{"formula": "AsSbSnZn", "sg": "#160", "case": "point defect V_As^×, simulation box of 28 atoms", "xc": "PBE", "density of states within about 0.4 eV of the Fermi level [states/eV per atom]": 0.142}
{"formula": "CGe2Si", "sg": "#156", "case": "point defect Ga_Ge (next to 1 C), sublattice concentration 1/18", "xc": "LDA", "density of states within about 0.4 eV of the Fermi level [states/eV per atom]": 0.144}
{"formula": "AuCuSn2", "sg": "P-3m1", "case": "Hg substituting for Au, 16.7% Hg", "xc": "PBE", "remark": "doubtful: differences from other cells or methods may come from unequal k-meshes, smearings or other settings", "density of states within about 0.4 eV of the Fermi level [states/eV per atom]": 0.349}
{"formula": "CuAl4", "sg": "Immm", "case": "neutral Cu vacancy, 35-atom cell", "xc": "PBEsol", "density of states within about 0.4 eV of the Fermi level [states/eV per atom]": 0.410}
{"formula": "CGe7", "sg": "#215", "case": "point defect Cu_i^×, simulation box of 32 atoms", "xc": "PBEsol", "remark": "doubtful", "density of states within about 0.4 eV of the Fermi level [states/eV per atom]": 0.179}
{"formula": "AuPt", "sg": "#123", "xc": "r2SCAN", "density of states within about 0.4 eV of the Fermi level [states/eV per atom]": 0.713}
{"formula": "Ba2Ca15Sr", "sg": "#12", "xc": "r2SCAN", "density of states within about 0.4 eV of the Fermi level [states/eV per atom]": 1.140, "energy of mixing from SrCa5 and BaCa5 in the C2/m structure [meV/atom]": 0.311}
{"formula": "In4Te3", "sg": "#166", "case": "point defect Pb_In (next to 6 Te), sublattice concentration 1/16", "xc": "PBE+D3(BJ)", "density of states within about 0.4 eV of the Fermi level [states/eV per atom]": 0.419}
{"formula": "GeSiW", "sg": "#107", "case": "point defect Sb_Ge, sublattice concentration 1/9", "xc": "PBE", "density of states within about 0.4 eV of the Fermi level [states/eV per atom]": 0.221}
{"formula": "MnPTe3", "case": "point defect Ge_P in a sheet, sublattice concentration 1/6", "xc": "PBE", "density of states within about 0.4 eV of the Fermi level [states/eV per atom]": 0.474, "spin polarisation near the Fermi level [%]": 36.51, "net spin moment of the cell [μB]": 25.09, "largest spin moment on one atom [μB]": 3.916}
{"formula": "tetragonal FeZr2", "case": "point defect Cu_Fe, sublattice concentration 1/8", "xc": "LDA", "density of states within about 0.4 eV of the Fermi level [states/eV per atom]": 1.092}
{"formula": "S5Sn4Te3", "sg": "#8", "xc": "PBEsol", "density of states within about 0.4 eV of the Fermi level [states/eV per atom]": 0.195}
{"formula": "O8Ti2VZr", "sg": "#21", "xc": "PBE", "remark": "doubtful", "density of states within about 0.4 eV of the Fermi level [states/eV per atom]": 0.270, "spin polarisation near the Fermi level [%]": 92.83}
{"formula": "Cu2Sb", "sg": "#129", "case": "point defect Cu_Sb^×, simulation box of 24 atoms", "xc": "PBE", "density of states within about 0.4 eV of the Fermi level [states/eV per atom]": 0.334}
{"formula": "cubic Laves phase CaIr2", "xc": "revTPSS", "density of states within about 0.4 eV of the Fermi level [states/eV per atom]": 0.847}
{"formula": "Ag5CuSn2", "sg": "#6", "case": "at a (001) biaxial strain of +0.8%, indices referred to the ordered structure's axes", "xc": "LDA (VWN)", "density of states within about 0.4 eV of the Fermi level [states/eV per atom]": 0.268}
{"formula": "B2Fe2Y", "sg": "#139", "xc": "r2SCAN", "density of states within about 0.4 eV of the Fermi level [states/eV per atom]": 0.542, "spin polarisation near the Fermi level [%]": -48.86, "largest spin moment on one atom [μB]": 1.207}
{"formula": "Al9NbTa2", "sg": "#12", "xc": "MS2", "density of states within about 0.4 eV of the Fermi level [states/eV per atom]": 0.154}
{"formula": "SSe3SnTi", "sg": "#6", "xc": "SCAN", "density of states within about 0.4 eV of the Fermi level [states/eV per atom]": 0.214}
{"formula": "PtTe2", "sg": "P-3m1", "xc": "PBE+D3(BJ)", "density of states within about 0.4 eV of the Fermi level [states/eV per atom]": 0.387}
{"formula": "Cu4KSe3", "sg": "#123", "case": "point defect Ba_K, sublattice concentration 1/4", "xc": "AM05", "density of states within about 0.4 eV of the Fermi level [states/eV per atom]": 0.382}
{"formula": "HgY", "sg": "#221", "xc": "PBE", "remark": "doubtful", "density of states within about 0.4 eV of the Fermi level [states/eV per atom]": 0.942}
{"formula": "B4NbTi", "sg": "#191", "case": "point defect V_Nb^×, simulation box of 24 atoms", "xc": "PBEsol", "density of states within about 0.4 eV of the Fermi level [states/eV per atom]": 0.175}
{"formula": "Cu2Mn2AsSb", "sg": "P4mm", "case": "neutral Mn vacancy (next to 1 As, 4 Cu and 4 Sb), 24-atom cell", "xc": "PBEsol", "remark": "not the ground state", "density of states within about 0.4 eV of the Fermi level [states/eV per atom]": 0.563, "spin polarisation near the Fermi level [%]": -28.09, "net spin moment of the cell [μB]": 25.38, "largest spin moment on one atom [μB]": 3.557}
{"formula": "HfZr5N6", "sg": "P-6m2", "case": "B substituting for N (site 3 of 3), 16.7% B", "xc": "r2SCAN", "density of states within about 0.4 eV of the Fermi level [states/eV per atom]": 0.343}
{"formula": "RhSi3Th", "sg": "#107", "case": "point defect Si_Rh^×, simulation box of 25 atoms", "xc": "r2SCAN", "density of states within about 0.4 eV of the Fermi level [states/eV per atom]": 0.428}
{"formula": "Ge3Ir4Pd4Si5", "sg": "#6", "xc": "PBE", "density of states within about 0.4 eV of the Fermi level [states/eV per atom]": 0.260}
{"formula": "C4Nb2TaTi", "sg": "#10", "case": "point defect V_Nb^× (site 1 of 2), simulation box of 32 atoms", "xc": "PBEsol", "density of states within about 0.4 eV of the Fermi level [states/eV per atom]": 0.283}
{"formula": "C4NbTi3", "sg": "#166", "case": "point defect N_C (next to 6 Ti), sublattice concentration 1/16", "xc": "SCAN", "density of states within about 0.4 eV of the Fermi level [states/eV per atom]": 0.243}
{"formula": "CSi3", "sg": "#115", "case": "point defect P_Si (next to 4 Si), doped with 8.33% phosphorus and biaxially strained by +1.2% in the (001) plane", "xc": "LDA", "density of states within about 0.4 eV of the Fermi level [states/eV per atom]": 0.137}
{"formula": "TaTe4Ti", "sg": "#164", "case": "point defect V_Te^× (next to 3 Ti), simulation box of 24 atoms", "xc": "vdW-DF-C09", "density of states within about 0.4 eV of the Fermi level [states/eV per atom]": 0.688}
{"formula": "AsGa2In2N3", "sg": "#6", "xc": "revPBE", "density of states within about 0.4 eV of the Fermi level [states/eV per atom]": 0.111}